Relaxed structures from a DFT study of these cases:
- Al on Si's site with added H near the interface of SiO2 on Si(001)
- Al on Si's site near the interface of SiO2 on Si(001)

They can include metastable forms and reference structures, such as a clean host or a free molecule. Learned potentials proposed many of the starting structures, and made any amorphous part.

A periodic cell (AlH6O86Si165, net moment 1 μB), relaxed in HSE06:
258
Lattice="12.1738 0 0 0 12.1738 0 -0.3008 0.1299 29.8115" pbc="T T T"
O 0.971 8.33 0.033
O 5.982 6.08 0.13
Si 9.373 11.261 0.132
O 3.823 1.377 0.249
Si 2.465 8.954 0.418
O 10.435 10.113 0.512
Si 2.271 0.924 0.565
Si 4.492 5.559 0.647
Si 5.301 1.917 0.717
Si 7.468 6.625 0.694
Si 11.73 7.684 0.654
Si 7.132 10.571 0.653
Si 11.912 3.913 0.765
Si 9.566 3.296 0.925
O 9.873 0.328 1.022
Si 2.329 10.982 1.701
Si 3.525 7.344 1.836
Si 6.122 0.078 1.946
Si 10.916 9.437 1.945
Si 1.123 2.436 1.97
Si 12.107 5.876 2.005
Si 7.211 8.594 1.953
Si 4.828 3.74 2.076
Si 8.421 4.977 2.059
Si 9.665 1.402 2.238
Si 0.525 10.416 3.183
Si 4.179 11.56 3.159
Si 2.928 3.146 3.326
Si 1.774 6.644 3.273
Si 5.329 8.013 3.252
Si 9.046 9.094 3.347
Si 6.647 4.288 3.42
Si 10.255 5.561 3.405
Si 7.81 0.69 3.451
Si 11.59 1.781 3.46
Si 3.551 1.223 4.567
Si 5.996 6.182 4.649
Si 1.133 8.55 4.556
Si 4.754 9.807 4.639
Si 10.885 3.679 4.698
Si 2.372 4.92 4.733
Si 8.445 10.961 4.68
Si -0.045 12.109 4.734
Si 7.209 2.487 4.796
Si 9.658 7.348 4.776
Si 1.785 0.612 6.021
Si 5.336 1.84 6.022
Si 4.209 5.532 6.046
Si 11.529 7.974 6.029
Si 2.934 9.158 5.983
Si 6.593 10.374 6.015
Si 9.074 3.073 6.078
Si 0.526 4.307 6.051
Si 7.803 6.738 6.065
Si 10.262 11.555 6.051
Si 9.669 1.227 7.396
Si 1.146 2.455 7.367
Si 4.78 3.677 7.384
Si 8.438 4.902 7.408
Si -0.069 6.136 7.392
Si 3.571 7.355 7.383
Si 7.2 8.565 7.406
Si 10.881 9.759 7.422
Si 2.36 10.971 7.383
Si 5.989 12.204 7.378
Si 7.823 0.643 8.735
Si 11.495 1.852 8.733
Si 2.959 3.079 8.738
Si 6.615 4.267 8.749
Si 10.275 5.523 8.748
Si 1.756 6.724 8.747
Si 4.174 11.586 8.741
Si 5.39 7.94 8.771
Si 9.033 9.153 8.763
Si 0.531 10.401 8.757
Si -0.072 0.059 10.117
Si 3.559 1.249 10.093
Si 7.237 2.462 10.117
Si 10.899 3.683 10.09
Si 2.374 4.895 10.106
Si 5.999 6.084 10.115
Si 9.624 7.314 10.114
Si 1.123 8.552 10.078
Si 4.787 9.78 10.101
Si 8.435 11.002 10.097
Si 5.391 1.85 11.443
Si 11.463 7.934 11.431
Si 2.95 9.141 11.424
Si 1.744 0.665 11.488
Si 9.073 3.108 11.465
Si 0.563 4.268 11.459
Si 4.187 5.489 11.501
Si 7.818 6.677 11.508
Si 6.605 10.399 11.457
Si 10.256 11.635 11.452
Si -0.053 6.108 12.739
Si 10.835 9.773 12.749
Si 9.686 1.305 12.824
Si 4.802 3.638 12.848
Si 3.556 7.345 12.788
Si 7.185 8.55 12.776
Si 2.322 10.952 12.761
Si 5.993 12.226 12.82
Si 1.192 2.489 12.901
Si 8.452 4.866 12.919
Si 7.823 0.758 14.149
Si 8.991 9.209 14.105
Si 0.483 10.337 14.099
Si 4.138 11.529 14.114
Si 11.499 1.912 14.221
Si 10.383 5.531 14.186
Si 5.363 7.967 14.155
Si 3.066 2.991 14.307
Si 6.583 4.219 14.277
Al 1.738 6.67 14.325
Si 9.741 7.429 15.418
Si 8.359 11.072 15.413
Si -0.109 12.154 15.426
Si 5.977 6.157 15.475
Si 4.751 9.765 15.531
Si 3.598 1.071 15.603
Si 10.954 3.733 15.636
Si 1 8.595 15.595
Si 7.152 2.392 15.749
Si 2.577 4.821 15.681
Si 7.954 6.604 16.628
Si 10.249 11.461 16.725
Si 1.783 0.106 16.807
Si 2.804 9.375 16.84
Si 6.426 10.922 16.751
Si 8.906 3.569 16.874
Si 11.225 8.525 16.93
Si 5.53 1.034 16.991
Si 0.719 4.317 16.971
O 8.313 5.081 17.097
Si 4.374 5.531 17.067
O 10.646 9.989 17.323
O 2.379 10.86 17.368
O 0.4 5.784 17.605
H 4.975 4.386 17.812
H 9.987 0.213 17.858
O 7.837 7.631 17.887
O 3.08 8.408 18.146
O 6.883 10.16 18.143
O 1.246 0.799 18.176
O 1.004 3.374 18.276
O 9.228 3.121 18.416
O 11.321 7.847 18.407
Si 4.161 7.299 18.652
Si 11.709 6.35 18.841
Si 7.031 8.686 18.797
O 10.379 5.465 19.002
O 5.543 8.088 18.966
Si 1.575 2.093 19.067
Si 4.597 1.326 19.206
O 3.19 2.175 19.239
Si 9.678 4.144 19.598
O 4.314 12.012 19.823
O 3.731 6.722 20.132
O 5.625 2.107 20.185
O 0.417 6.348 20.174
O 7.843 8.835 20.181
O 0.788 1.938 20.474
O 10.764 3.389 20.485
O 8.414 4.631 20.45
H 2.126 10.999 20.619
O 6.087 5.733 20.803
O 7.995 1.457 21.095
H 2.411 7.957 21.082
O 8.716 11.143 21.145
Si 3.458 11.385 21.076
O 10.585 0.861 21.154
Si 11.535 2.18 21.191
Si 4.713 6.355 21.388
Si 6.544 2.018 21.511
Si 7.274 4.917 21.53
Si 8.121 9.692 21.523
Si 9.107 0.436 21.669
Si 0.542 6.958 21.658
O 1.722 8.051 21.745
O 4.208 10.1 21.706
O 6.715 3.511 22.104
O 11.33 7.666 22.059
O 3.346 0.348 22.225
O 5.053 7.693 22.214
O 4.013 5.229 22.305
O 6.722 9.8 22.307
O 9.19 9.015 22.502
O 5.853 1.079 22.644
O 0.787 5.693 22.634
Si 5.237 9.249 22.599
O 11.77 2.646 22.721
O 7.774 5.812 22.782
Si 4.332 1.138 23.222
O 3.894 2.685 23.182
O 9.971 4.566 23.213
Si 10.386 8.234 23.22
O 9.032 0.535 23.284
Si 3.88 4.236 23.573
Si 11.006 3.508 23.854
Si 8.957 5.64 23.869
O 9.736 7.031 24.093
Si 1.082 5.315 24.165
O 11.263 9.151 24.23
O 5.001 9.419 24.199
O 2.463 4.517 24.276
O 11.299 0.241 24.485
Si 9.851 0.938 24.606
O 4.241 0.461 24.697
O -0.079 4.325 24.722
O 5.045 4.523 24.665
O 10.108 2.523 24.761
O 1.147 6.668 25.026
O 1.696 11.999 24.98
O 4.805 7.054 25.163
O 8.406 5.112 25.284
Si 5.436 8.508 25.469
O 7.059 8.501 25.635
Si 0.222 12.154 25.626
Si 11.177 9.371 25.84
Si 3.085 12.28 25.774
O 9.066 0.453 25.909
Si 4.948 5.61 25.86
O 9.589 9.415 26.122
O -0.244 10.742 26.304
Si 1.126 7.372 26.475
O 2.262 8.521 26.514
O 0.319 1.304 26.596
O 11.872 8.129 26.63
Si 8.075 9.268 26.643
O 2.911 1.393 26.749
O 6.284 5.724 26.746
O 3.303 11.008 26.739
Si 7.757 5.072 26.754
O 3.686 5.219 26.769
O 7.469 10.758 26.836
O 4.811 8.987 26.888
O 7.472 3.553 27.207
Si 8.291 12.101 27.2
Si 3.317 9.484 27.265
Si 1.562 1.924 27.478
O 1.753 3.544 27.637
O 1.398 6.2 27.579
O 7.289 1.041 27.78
Si 2.486 5 27.814
O 8.724 5.883 27.773
O 8.169 8.476 28.046
Si 7.295 2.52 28.426
O 9.332 11.73 28.379
Si 8.738 7.155 28.807
O 1.283 1.215 28.908
O 3.01 9.39 28.854
H -0.166 4.277 29.166
H 6.042 10.485 29.224
O 5.901 2.598 29.262
O 3.17 5.171 29.276
O 10.264 7.425 29.347
O 8.559 2.818 29.378

A periodic cell (AlH6O86Si165, charge +1), relaxed in HSE06:
258
Lattice="12.1738 0 0 0 12.1738 0 -0.3008 0.1299 29.8115" pbc="T T T"
O 0.972 8.329 0.037
O 5.982 6.08 0.134
Si 9.376 11.262 0.129
O 3.823 1.378 0.257
Si 2.466 8.954 0.413
O 10.433 10.107 0.51
Si 2.27 0.926 0.561
Si 4.491 5.559 0.642
Si 11.73 7.682 0.65
Si 7.133 10.572 0.648
Si 5.303 1.917 0.715
Si 7.469 6.625 0.688
Si 11.91 3.912 0.761
Si 9.564 3.294 0.922
O 9.879 0.319 1.032
Si 2.329 10.983 1.702
Si 3.525 7.344 1.836
Si 6.123 0.076 1.944
Si 7.211 8.595 1.949
Si 10.915 9.436 1.943
Si 1.119 2.437 1.97
Si 12.107 5.874 2.006
Si 4.826 3.74 2.077
Si 8.42 4.976 2.057
Si 9.664 1.401 2.237
Si 5.33 8.013 3.249
Si 0.525 10.415 3.179
Si 4.18 11.56 3.155
Si 2.927 3.144 3.324
Si 1.774 6.644 3.27
Si 9.045 9.093 3.344
Si 6.647 4.287 3.418
Si 10.254 5.559 3.403
Si 7.808 0.688 3.45
Si 11.589 1.782 3.461
Si 3.552 1.222 4.565
Si 5.995 6.181 4.647
Si 1.134 8.55 4.555
Si 4.755 9.806 4.636
Si 10.883 3.679 4.699
Si 2.369 4.918 4.731
Si 8.445 10.961 4.68
Si -0.045 12.108 4.732
Si 7.209 2.485 4.795
Si 9.657 7.347 4.773
Si 1.785 0.61 6.018
Si 5.336 1.839 6.021
Si 0.527 4.306 6.049
Si 4.21 5.529 6.042
Si 11.528 7.974 6.025
Si 2.935 9.158 5.979
Si 6.592 10.373 6.013
Si 9.074 3.071 6.077
Si 7.803 6.737 6.062
Si 10.261 11.556 6.05
Si 9.669 1.226 7.397
Si 1.145 2.452 7.364
Si 4.78 3.675 7.382
Si 8.437 4.9 7.405
Si -0.071 6.136 7.388
Si 3.571 7.353 7.377
Si 7.199 8.564 7.403
Si 10.881 9.759 7.417
Si 2.361 10.97 7.379
Si 5.989 12.203 7.377
Si 7.821 0.642 8.733
Si 11.496 1.852 8.733
Si 2.962 3.072 8.733
Si 6.618 4.263 8.746
Si 10.277 5.521 8.745
Si 1.758 6.722 8.741
Si 4.17 11.586 8.739
Si 5.388 7.936 8.769
Si 9.03 9.155 8.759
Si 0.527 10.403 8.751
Si -0.073 0.058 10.114
Si 3.559 1.247 10.094
Si 7.237 2.46 10.117
Si 10.899 3.684 10.088
Si 2.374 4.89 10.094
Si 6.001 6.081 10.108
Si 9.619 7.314 10.105
Si 1.123 8.552 10.063
Si 4.787 9.779 10.096
Si 8.433 11.003 10.095
Si 5.393 1.848 11.442
Si 11.461 7.941 11.423
Si 2.939 9.141 11.421
Si 10.25 11.639 11.448
Si 1.741 0.665 11.486
Si 9.079 3.106 11.464
Si 0.573 4.265 11.458
Si 4.191 5.475 11.495
Si 7.818 6.676 11.511
Si 6.597 10.4 11.457
Si -0.05 6.115 12.716
Si 10.826 9.776 12.739
Si 9.686 1.305 12.826
Si 4.807 3.632 12.849
Si 3.556 7.336 12.761
Si 7.171 8.547 12.77
Si 2.318 10.952 12.76
Si 5.991 12.227 12.822
Si 1.195 2.487 12.903
Si 8.462 4.865 12.914
Si 7.821 0.758 14.149
Si 8.981 9.21 14.106
Si 0.468 10.343 14.1
Si 4.131 11.529 14.114
Si 11.5 1.915 14.221
Si 10.405 5.535 14.197
Si 5.346 7.96 14.168
Si 3.073 2.985 14.311
Si 6.595 4.215 14.282
Al 1.741 6.662 14.337
Si 9.744 7.433 15.407
Si 8.354 11.071 15.413
Si -0.115 12.159 15.431
Si 5.975 6.149 15.472
Si 4.745 9.769 15.53
Si 3.598 1.066 15.611
Si 10.96 3.732 15.641
Si 0.99 8.592 15.579
Si 2.589 4.817 15.682
Si 7.153 2.387 15.754
Si 7.957 6.606 16.637
Si 10.242 11.468 16.732
Si 1.777 0.107 16.813
Si 2.797 9.369 16.846
Si 6.422 10.926 16.759
Si 8.908 3.567 16.88
Si 11.22 8.529 16.944
Si 5.529 1.035 17.003
Si 0.724 4.323 16.981
O 8.314 5.082 17.085
Si 4.382 5.525 17.08
O 10.648 9.994 17.323
O 2.359 10.85 17.364
O 0.405 5.793 17.603
H 4.981 4.371 17.812
H 9.974 0.216 17.865
O 7.84 7.636 17.885
O 3.076 8.394 18.138
O 6.885 10.161 18.142
O 1.245 0.803 18.178
O 1.013 3.377 18.276
O 9.225 3.123 18.418
O 11.319 7.845 18.41
Si 4.163 7.295 18.661
Si 11.711 6.347 18.848
Si 7.033 8.689 18.804
O 10.381 5.46 18.986
O 5.544 8.091 18.953
Si 1.577 2.094 19.075
Si 4.596 1.324 19.22
O 3.192 2.178 19.236
Si 9.68 4.145 19.603
O 4.306 12.008 19.82
O 3.734 6.722 20.137
O 5.627 2.105 20.188
O 0.416 6.344 20.177
O 7.845 8.837 20.182
O 8.416 4.64 20.447
O 0.79 1.941 20.477
O 10.772 3.391 20.479
H 2.123 10.998 20.627
O 6.087 5.734 20.8
O 10.585 0.864 21.15
O 7.997 1.459 21.093
H 2.416 7.96 21.102
O 8.717 11.145 21.142
Si 3.456 11.384 21.083
Si 11.536 2.181 21.196
Si 4.717 6.354 21.396
Si 6.548 2.019 21.516
Si 7.275 4.921 21.531
Si 8.124 9.696 21.528
Si 9.109 0.437 21.669
Si 0.54 6.957 21.664
O 1.709 8.062 21.743
O 4.21 10.098 21.704
O 6.72 3.514 22.101
O 11.323 7.655 22.062
O 3.352 0.352 22.225
O 5.054 7.695 22.213
O 4.016 5.229 22.309
O 6.722 9.802 22.306
O 9.193 9.018 22.502
O 5.858 1.08 22.648
O 0.796 5.692 22.635
Si 5.239 9.252 22.603
O 11.768 2.65 22.722
O 7.774 5.817 22.781
Si 4.337 1.14 23.227
O 3.899 2.686 23.183
O 9.97 4.571 23.213
Si 10.385 8.234 23.224
O 9.034 0.537 23.283
Si 3.882 4.235 23.579
Si 11.004 3.513 23.857
Si 8.955 5.644 23.871
O 9.73 7.035 24.099
Si 1.084 5.315 24.168
O 11.268 9.149 24.231
O 5.002 9.42 24.201
O 2.464 4.514 24.281
O 11.299 0.245 24.485
Si 9.851 0.941 24.607
O 4.244 0.462 24.701
O -0.079 4.328 24.724
O 5.047 4.524 24.67
O 10.105 2.526 24.761
O 1.149 6.669 25.027
O 1.698 12.003 24.98
O 4.807 7.056 25.166
O 8.401 5.111 25.282
Si 5.438 8.509 25.472
O 7.061 8.501 25.636
Si 0.223 12.156 25.625
Si 11.179 9.373 25.84
Si 3.086 12.283 25.776
O 9.063 0.455 25.908
Si 4.949 5.612 25.864
O 9.592 9.417 26.122
O -0.242 10.744 26.303
Si 1.126 7.373 26.475
O 2.263 8.522 26.517
O 0.318 1.306 26.596
O 11.873 8.131 26.633
Si 8.078 9.268 26.642
O 3.302 11.011 26.743
O 2.912 1.396 26.753
Si 7.756 5.07 26.753
O 3.687 5.222 26.773
O 6.284 5.725 26.753
O 7.471 10.756 26.842
O 4.814 8.99 26.89
O 7.472 3.552 27.207
Si 8.291 12.101 27.199
Si 3.318 9.486 27.263
Si 1.56 1.927 27.475
O 1.751 3.547 27.64
O 1.397 6.203 27.583
O 7.286 1.038 27.783
Si 2.484 5.002 27.813
O 8.727 5.878 27.774
O 8.174 8.475 28.046
Si 7.294 2.518 28.422
O 9.334 11.737 28.38
Si 8.741 7.153 28.801
O 1.282 1.22 28.909
O 3.012 9.391 28.855
H -0.164 4.277 29.165
H 6.038 10.485 29.223
O 5.901 2.6 29.263
O 3.167 5.171 29.278
O 8.557 2.813 29.379
O 10.264 7.419 29.35

A periodic cell (AlH7O86Si165, charge -2), relaxed in r2SCAN:
259
Lattice="12.1738 0 0 0 12.1738 0 -0.3008 0.1299 29.8115" pbc="T T T"
O 5.974 6.074 0.095
Si 9.364 11.257 0.109
O 3.815 1.397 0.199
Si 2.469 8.953 0.405
Si 2.266 0.929 0.537
O 10.429 10.102 0.472
Si 4.487 5.557 0.644
Si 11.735 7.686 0.635
Si 7.12 10.573 0.627
Si 5.293 1.928 0.696
Si 11.913 3.917 0.727
Si 7.461 6.622 0.672
Si 9.565 3.293 0.893
O 9.88 0.32 0.999
Si 2.328 10.988 1.677
Si 3.522 7.346 1.827
Si 6.117 0.087 1.921
Si 1.121 2.442 1.943
Si 7.206 8.594 1.929
Si 10.914 9.442 1.922
Si 8.417 4.973 2.032
Si 12.107 5.876 1.98
Si 4.827 3.741 2.07
Si 9.666 1.403 2.217
Si 4.175 11.569 3.145
Si 5.329 8.018 3.243
Si 0.52 10.424 3.164
Si 2.921 3.148 3.314
Si 1.768 6.648 3.262
Si 9.044 9.1 3.324
Si 7.808 0.697 3.431
Si 11.587 1.789 3.444
Si 6.647 4.293 3.41
Si 10.252 5.563 3.384
Si 1.126 8.556 4.546
Si 3.545 1.228 4.562
Si 5.994 6.186 4.644
Si 4.748 9.813 4.629
Si 10.881 3.685 4.689
Si 2.368 4.924 4.724
Si 8.441 10.966 4.664
Si -0.046 12.118 4.721
Si 7.207 2.491 4.786
Si 9.655 7.352 4.758
Si 1.78 0.618 6.021
Si 5.331 1.85 6.017
Si 0.522 4.313 6.048
Si 4.202 5.539 6.045
Si 11.523 7.978 6.022
Si 2.929 9.164 5.979
Si 6.59 10.381 6.008
Si 10.26 11.559 6.04
Si 9.069 3.08 6.074
Si 7.802 6.747 6.058
Si 5.982 0.038 7.373
Si 9.665 1.23 7.388
Si 1.142 2.464 7.373
Si 4.775 3.686 7.388
Si 8.435 4.912 7.407
Si -0.071 6.141 7.395
Si 3.563 7.362 7.387
Si 7.194 8.571 7.404
Si 10.879 9.765 7.419
Si 2.355 10.976 7.386
Si 7.817 0.654 8.73
Si 11.485 1.854 8.735
Si 4.173 11.592 8.746
Si 2.951 3.096 8.751
Si 6.608 4.286 8.754
Si 10.271 5.528 8.751
Si 1.749 6.732 8.761
Si 5.384 7.95 8.775
Si 9.031 9.157 8.76
Si 0.53 10.398 8.767
Si -0.074 0.063 10.123
Si 3.554 1.259 10.1
Si 7.232 2.475 10.117
Si 10.89 3.682 10.098
Si 2.363 4.908 10.136
Si 5.981 6.095 10.134
Si 9.628 7.323 10.12
Si 1.124 8.556 10.108
Si 4.779 9.788 10.114
Si 8.43 11.012 10.091
Si 5.387 1.872 11.446
Si 11.46 7.926 11.448
Si 1.743 0.666 11.502
Si 9.058 3.116 11.48
Si 0.536 4.275 11.473
Si 4.167 5.524 11.537
Si 7.814 6.69 11.502
Si 2.962 9.143 11.451
Si 6.614 10.406 11.456
Si 10.25 11.636 11.452
Si 5.996 0.069 12.81
Si 9.685 1.305 12.834
Si -0.065 6.102 12.779
Si 7.207 8.562 12.786
Si 10.841 9.783 12.759
Si 2.331 10.962 12.785
Si 1.18 2.493 12.913
Si 4.776 3.647 12.866
Si 8.416 4.878 12.934
Si 3.55 7.374 12.868
Si 9.005 9.218 14.113
Si 0.476 10.355 14.109
Si 4.169 11.549 14.118
Si 7.82 0.764 14.158
Si 11.496 1.903 14.245
Si 10.335 5.54 14.167
Si 5.399 8.006 14.154
Si 3.043 2.99 14.333
Si 6.544 4.248 14.292
Al 1.709 6.703 14.333
Si 9.714 7.427 15.448
Si 8.368 11.083 15.431
Si 5.937 6.188 15.505
Si 4.772 9.797 15.533
Si -0.082 12.157 15.466
Si 3.594 1.063 15.622
Si 10.928 3.747 15.619
Si 0.96 8.622 15.602
Si 7.146 2.413 15.748
Si 2.543 4.838 15.678
H 3.401 7.651 16.253
Si 7.921 6.6 16.633
Si 10.259 11.463 16.74
Si 2.883 9.13 16.8
Si 6.432 10.923 16.757
Si 1.842 12.151 16.838
Si 8.902 3.577 16.872
Si 0.704 4.274 16.941
Si 11.213 8.534 16.918
Si 5.544 1.048 16.987
O 8.309 5.085 17.139
Si 4.291 5.633 17.079
O 2.431 10.723 17.299
O 10.602 9.985 17.369
O 0.409 5.719 17.645
H 4.894 4.445 17.796
H 9.991 0.227 17.866
O 7.814 7.616 17.915
O 1.339 0.658 18.246
O 0.947 3.25 18.208
O 6.865 10.152 18.168
O 9.248 3.12 18.419
O 11.352 7.843 18.402
O 3.059 8.521 18.378
Si 4.114 7.337 18.725
Si 11.72 6.347 18.841
Si 7.01 8.675 18.818
Si 1.583 2.029 19.04
O 10.367 5.497 19.044
O 5.54 8.071 19.074
Si 4.614 1.366 19.184
O 3.191 2.193 19.25
Si 9.683 4.15 19.595
O 4.366 12.044 19.823
O 5.614 2.163 20.201
O 0.434 6.338 20.182
O 3.704 6.715 20.214
O 7.852 8.825 20.201
O 0.798 1.923 20.466
O 10.775 3.405 20.497
O 8.412 4.601 20.468
H 2.163 10.991 20.569
O 6.079 5.71 20.824
Si 3.487 11.385 21.033
O 7.997 1.473 21.075
H 2.408 7.991 21.104
O 8.723 11.149 21.135
O 10.591 0.868 21.156
Si 11.551 2.185 21.177
Si 4.72 6.355 21.422
Si 6.547 2.033 21.507
Si 7.276 4.91 21.541
Si 8.136 9.694 21.523
Si 9.106 0.447 21.647
Si 0.566 6.93 21.664
O 4.237 10.1 21.684
O 1.737 8.031 21.797
O 11.344 7.619 22.087
O 3.347 0.332 22.21
O 6.733 3.507 22.156
O 5.101 7.69 22.249
O 6.752 9.816 22.343
O 4.038 5.238 22.376
O 9.222 9.032 22.508
O 5.865 1.065 22.632
O 0.816 5.654 22.639
Si 5.259 9.258 22.591
O 11.789 2.644 22.719
O 7.786 5.831 22.78
Si 4.34 1.118 23.201
O 3.902 2.669 23.201
O 9.992 4.584 23.209
Si 10.404 8.231 23.225
O 9.016 0.541 23.268
Si 3.896 4.216 23.612
Si 11.017 3.509 23.844
Si 8.967 5.652 23.866
O 9.738 7.046 24.123
Si 1.096 5.294 24.177
O 11.293 9.153 24.23
O 4.99 9.437 24.196
O 2.477 4.494 24.327
O 11.292 0.231 24.461
Si 9.845 0.939 24.583
O 4.256 0.433 24.68
O 10.106 2.524 24.747
O -0.073 4.312 24.738
O 5.058 4.484 24.721
O 1.141 6.661 25.027
O 1.698 11.99 24.958
O 4.815 7.044 25.134
O 8.403 5.107 25.273
Si 5.439 8.504 25.443
O 7.067 8.49 25.601
Si 0.221 12.158 25.601
Si 11.184 9.38 25.836
Si 3.092 12.268 25.75
O 9.063 0.454 25.892
Si 4.957 5.617 25.872
O 9.592 9.432 26.104
O -0.239 10.753 26.305
Si 1.121 7.371 26.473
O 2.266 8.515 26.497
O 0.319 1.322 26.555
O 11.869 8.136 26.638
Si 8.074 9.264 26.615
O 2.915 1.389 26.721
Si 7.76 5.076 26.745
O 3.31 10.999 26.725
O 3.688 5.269 26.789
O 6.294 5.754 26.76
O 7.455 10.753 26.805
O 4.824 8.969 26.875
O 7.461 3.553 27.182
Si 8.277 12.097 27.176
Si 3.329 9.473 27.251
Si 1.565 1.926 27.449
O 1.761 3.547 27.607
O 1.381 6.204 27.588
O 7.267 1.036 27.751
Si 2.478 5.008 27.817
O 8.743 5.875 27.762
O 8.167 8.471 28.018
Si 7.285 2.516 28.401
O 9.323 11.73 28.352
Si 8.739 7.155 28.794
O 3.025 9.378 28.839
O 1.275 1.209 28.874
H -0.166 4.286 29.127
O 5.89 2.615 29.233
H 6.04 10.49 29.189
O 8.562 2.796 29.343
O 3.148 5.155 29.285
O 10.269 7.434 29.318
O 0.672 8.463 29.806
